{"formula": "Li4PdIrO6", "sg": "C2, monoclinic", "xc": "DFT (r2SCAN)", "width of the fully spin-polarized energy window below the VBM [eV]": 0.22, "energy of the other spin channel's band edge above the conduction band minimum [eV]": 0.67}
{"formula": "Zn3Mn3O8", "sg": "C2/m", "xc": "r²SCAN+U", "width of the fully spin-polarized energy window below the VBM [eV]": 1.35, "energy of the other spin channel's band edge above the conduction band minimum [eV]": 1.24}